Calculations on Ca4AsSbO (I4mm) (+0.8% biaxial strain in the (100) plane) with evGW@r²SCAN yield a calculated band gap of 2.61 eV.

With HSE06, we obtain for TaVO5 (tantalum vanadium oxide) (P-1, no. 2) a calculated band gap of 3.27 eV.

With PBEsol, we obtain for HgMnSe2 (mercury manganese selenide) (R3m, no. 160) (remark: not the ground state) a calculated band gap of 0.00 eV.

Calculations on CuAu-ordered CuInS2 (P-4m2) with LC-ωPBE yield a calculated band gap of 6.21 eV. In the lab, CuInS2 (phase not stated) shows a band gap of 1.55 eV (77 K).